According to G0W0@ωB97X-D3(BJ)//ωB97X-D3(BJ), gaseous CoCp(NMe3) (name: (cyclopentadienyl)(trimethylamine)cobalt) (remark: not checked against measurements) has an IE of occupied level 13, numbered from the top with degenerate levels merged of 12.4 eV, an IE of occupied level 14, numbered from the top with degenerate levels merged of 12.7 eV, an IE of occupied level 15, numbered from the top with degenerate levels merged of 12.8 eV, an IE of occupied level 16, numbered from the top with degenerate levels merged of 13.7 eV, an IE of occupied level 17, numbered from the top with degenerate levels merged of 14.0 eV and an IE of occupied level 18, numbered from the top with degenerate levels merged of 14.9 eV.

At the r²SCAN on HSE06 geometries level, Al on Si's site next to interstitial Na in α-quartz SiO2 (space group P3221) (charge +1, spin 1/2, about C1 symmetry, nucleus: O with 2 Si at 1.61 to 1.62 Å, 4.97 Å from the atom with the most spin) (remark: HSE06, which gave the structure, may spread the hole too far) shows an e²qQ/h for ¹⁷O of -5.06 MHz and a net unpaired spin inside the atomic Voronoi polyhedron of 0.020 electrons.

At the HSE06 level, a hafnium–vacancy defect pair (HfIn–VIn) in bixbyite In<sub>2</sub>O<sub>3</sub> (charge -1, spin 1/2, on the In site with 6 O at a mean 2.18 Å and the In site with 6 O at a mean 2.19 Å, about C1 symmetry, nucleus: In with 6 O at 2.10 to 2.27 Å, 2.22 Å from the atom with the most spin) (remark: this charge is never the stable one) shows a net unpaired spin inside the atomic Voronoi polyhedron of -0.006 electrons, a PAW-sphere s spin population of the atom of -0.003 electrons, a p-orbital spin population in the atom's PAW sphere of -0.006 electrons and an integrated d spin density inside the atomic PAW sphere of -0.001 electrons.

At the RPBE level, diffusion of a vacancy on the Ir sublattice along the Σ3 [1-10] symmetric tilt GB with a (112) boundary plane in CsCl-type IrAl (remark: not checked against measurements) shows a migration barrier in the easiest direction minus the bulk's, plus the segregation energy of -0.49 eV.